Computed values

Calculations on an O vacancy with added 2 F near the interface of SiO2 on the polar faces of GaN (0.7 Å into the amorphous SiO2 from interface 1, the Ga face, (0001), of GaN against SiO2) with HSE06 hybrid DFT (remark: one site in one model; not checked against measurements) yield a binding energy (positive if bound) relative to 2 separate atoms of interstitial F 4.2 Å into the amorphous SiO2 (Fermi level at the VBM of GaN) of 2.57 eV, a binding energy (positive if bound) relative to 2 separate atoms of interstitial F 4.2 Å into the amorphous SiO2 (Fermi level at mid-gap of GaN) of 5.32 eV and a binding energy (positive if bound) relative to 2 separate atoms of interstitial F 4.2 Å into the amorphous SiO2 (Fermi level at the CBM of GaN) of 2.42 eV.